Calculated properties

- Ba3 Mg1 Nb2 O9 (P-3m1, no. 164), V_Mg center, defect formation energy minimized over growth conditions: r2SCAN with HSE06 band edges formation energy with the Fermi level at midgap 1.32 eV
- O5 P1 Ta1 (Pnma, no. 62), V_Ta center: r2SCAN with HSE06 band edges (remark: further charges may be stable; By its imaginary polar vibration the perfect crystal would distort at 0 K, and these numbers are for the undistorted form) transition level (1-/3-) above E_v 2.53 eV, transition level (1-/3-) below E_c 2.03 eV, transition level (3-/5-) above E_v 2.94 eV, transition level (3-/5-) below E_c 1.62 eV